Calculations on La<sub>3</sub>CO<sub>2</sub> (P-3m1) with r2SCAN yield a formation energy of -2.13 eV/atom.

Calculations on TaB (Cmcm) with PBEsol yield a formation energy of -0.88 eV/atom.

With r2SCAN, we obtain for W<sub>2</sub>TiN<sub>3</sub> (R32) a formation energy of -0.91 eV/atom.

With PBEsol, we obtain for AlMnSi (P4/nmm) a formation energy of -0.47 eV/atom.

Calculations on GaCuGe<sub>2</sub>P<sub>4</sub> (I-42m) with HSE06+D3 yield a formation energy of -0.21 eV/atom.

Calculations on CuHgZnBeAlTe5 (C2) with r2SCAN+rVV10 yield a formation energy of -0.38 eV/atom.

With r2SCAN, we obtain for V<sub>5</sub>O<sub>9</sub> (C2/c) a formation energy of -2.59 eV/atom. Experiment gives V5O9 (P-1) a formation enthalpy of -3380.4 kJ/mol, or -2.5025 eV/atom (298 K).

Calculations on Cs2LiMgAsTe (P21/m) with r2SCAN+rVV10 yield a formation energy of -1.03 eV/atom.

Calculations on ThCeO<sub>4</sub> (Pmmn) with r2SCAN yield a formation energy of -3.95 eV/atom.

Calculations on ZnRe<sub>6</sub>Mo<sub>2</sub>W<sub>3</sub>Hf<sub>6</sub> (R-3m) with r2SCAN yield a formation energy of -0.30 eV/atom.

Calculations on Be<sub>7</sub>Cu<sub>16</sub>PbGe<sub>7</sub>SiTe<sub>32</sub> (P1) with HSEsol yield a formation energy of -0.24 eV/atom.

With HSEsol, we obtain for Ag<sub>2</sub>CaTe<sub>2</sub> (P-3m1) a formation energy of -0.83 eV/atom.

Calculations on CuCd<sub>2</sub>B<sub>2</sub>F<sub>14</sub> (P-1) with HSEsol yield a formation energy of -2.28 eV/atom.

With r2SCAN, we obtain for HfTi2CN2 (P3m1) a formation energy of -1.63 eV/atom.

With r2SCAN+rVV10, we obtain for TiHfYKO<sub>6</sub> (P2<sub>1</sub>/c) a formation energy of -3.49 eV/atom.

With r2SCAN, we obtain for TlNi<sub>17</sub>Nb<sub>3</sub>Ta<sub>2</sub>Sb<sub>2</sub> (P4/mmm) a formation energy of -0.25 eV/atom.

With r2SCAN+rVV10, we obtain for ordered Hg<sub>0.5</sub>Cd<sub>0.5</sub> (P6<sub>3</sub>/mmc) a formation energy of 0.01 eV/atom. In the lab, HgCd (phase not stated) shows a formation enthalpy of -1.96 kcal/mol.

With r2SCAN+rVV10, we obtain for BeCs<sub>2</sub>SiTe<sub>4</sub> (C2) a formation energy of -0.75 eV/atom.

Calculations on Bi<sub>4</sub>PbSi<sub>5</sub>O<sub>18</sub> (Pm) with r2SCAN yield a formation energy of -2.18 eV/atom.

Calculations on Cu<sub>2</sub>Zr<sub>2</sub>As<sub>3</sub> (R-3m) with r2SCAN yield a formation energy of -0.77 eV/atom.

Calculations on ordered In<sub>0.25</sub>Al<sub>0.75</sub>P (Pmc2<sub>1</sub>) with r2SCAN yield a formation energy of -0.64 eV/atom.

With r2SCAN, we obtain for Cu<sub>3</sub>NaS<sub>2</sub> (I-42d) a formation energy of -0.50 eV/atom.

With r2SCAN, we obtain for Ir<sub>3</sub>BaO<sub>6</sub> (Cmcm) a formation energy of -1.23 eV/atom.

Calculations on SnTe (I4/m) with r2SCANh yield a formation energy of -0.22 eV/atom. Experiment gives SnTe (Fm-3m) a formation enthalpy of -14.5 kcal/mol (298 K).

With r2SCAN+D4, we obtain for SiTeS (P2<sub>1</sub>/c) a formation energy of -0.40 eV/atom.

Calculations on BSF (P3c1) with optB86b-vdW yield a formation energy of -1.53 eV/atom.

With r2SCAN, we obtain for Cu<sub>4</sub>PtYb (F-43m) a formation energy of -0.35 eV/atom.

Calculations on WAlO<sub>4</sub>F (C2/c) with r2SCAN+rVV10 yield a formation energy of -2.83 eV/atom.

Calculations on HfSc<sub>3</sub>C<sub>2</sub> (P-3m1) with r2SCAN yield a formation energy of -0.63 eV/atom.

Calculations on Zn<sub>2</sub>CuNi (Pmmn) with r2SCAN yield a formation energy of -0.17 eV/atom.

Calculations on Ni<sub>6</sub>TaTe<sub>2</sub> (Cmmm) with r2SCAN yield a formation energy of -0.20 eV/atom.

Calculations on MnBa<sub>2</sub>O<sub>3</sub> (C2/c) with r2SCAN+U yield a formation energy of -2.60 eV/atom.